Computed values

crystal	symmetry	case	method	result	experiment
AlF3	Cmmm	-	r2SCAN shifted to the HSE06 gap	index of refraction for a-polarized light (589 nm) 1.33; refractive index along the b axis at 589 nm 1.34; refractive index for 589 nm light polarised parallel to the c-axis 1.33	AlF3 (D0_14 type, R32): refractive index 1.377 (at 589 nm, along c); AlF3 (R-3c): refractive index 1.376 (at 589 nm, in the basal plane)
SrAlAmO4	I4mm	-	r²SCAN	volume 12.3 Å3/atom	-
C14H32Gd2O28	P-1	155Gd Mössbauer spectrum	r2SCAN+rVV10	gadolinium isomer shift δIS (rel. to source in SmPd3 matrix) 0.58 mm/s; nuclear quadrupole coupling constant of gadolinium -3.72 mm/s; gadolinium electric field gradient (Vzz) -8.44 ×10²¹ V/m²; asymmetry parameter η of the Gd EFG tensor 0.39	-
C16H13FO3S	P-1	-	r2SCAN+rVV10 shifted to the HSE06 gap	E_onset (direct absorption, α = 1/μm) 4.31 eV; theoretical onset energy in excess of the band gap Eg 0.05 eV; E_onset (direct absorption, α = 10/μm) 4.43 eV; optical absorption coefficient for vertical transitions at a wavelength of 589 nm 0.00 per μm; ideal solar cell efficiency η (thickness L = 0.5 μm, direct absorption) 0.0 %	-
Nb5Zn	Cmmm	-	r²SCAN	spectral reflectance R(λ) at 450 nm 54 %; spectral reflectance R(λ) at 550 nm 62 %; spectral reflectance R(λ) at 633 nm 66 %; spectral reflectance R(λ) at 650 nm 66 %	-
SrZrCu4Al2	P-6m2	-	r²SCAN	logarithmic volume derivative of the magnetic moment 0.02; bulk modulus 72.6 GPa	-
Ca3Zn2In4	C2/m	-	r²SCAN	spectral reflectance R(λ) at 450 nm 53 %; spectral reflectance R(λ) at 550 nm 61 %; spectral reflectance R(λ) at 633 nm 67 %; spectral reflectance R(λ) at 650 nm 67 %	-
Hf3Zr3CuSb2	P-62m	-	r²SCAN	hafnium electric field gradient (Vzz) -15.0 ×10²¹ V/m²; asymmetry parameter η of the Hf EFG tensor 0.93; magnitude of the Hf quadrupole coupling constant 1221 MHz; highest Hf NQR frequency 238 MHz; zirconium electric field gradient (Vzz) 3.21 ×10²¹ V/m²; asymmetry parameter η of the Zr EFG tensor 0.36	-
K3PbMn2F9	P-3m1	-	HSE06	theoretical minimum direct band gap 4.64 eV; theoretical band gap including spin-orbit coupling 4.21 eV	-
MoMnCo	Imma	-	r²SCAN	imaginary part of the interband dielectric function at 3 eV 28; imaginary part of the interband dielectric function at 5 eV 11	-
Zr2Ti2BiAs	I4mm	-	r²SCAN	bismuth 6p occupation number per atom 3.6; occupied Bi 6p band center relative to the Fermi level -3.90 eV; arsenic 4s occupation number per atom 1.5; occupied As 4s band center relative to the Fermi level -12.09 eV; arsenic 4p occupation number per atom 3.8; occupied As 4p band center relative to the Fermi level -4.28 eV	-
Pb3O2(SO4)	Cmcm	-	r2SCAN+rVV10 shifted to the HSE06 gap	E_onset (direct absorption, α = 1/μm) 4.11 eV; theoretical onset energy in excess of the band gap Eg 0.27 eV; E_onset (direct absorption, α = 10/μm) 4.87 eV; optical absorption coefficient for vertical transitions at a wavelength of 589 nm 0.00 per μm; ideal solar cell efficiency η (thickness L = 0.5 μm, direct absorption) 0.0 %	-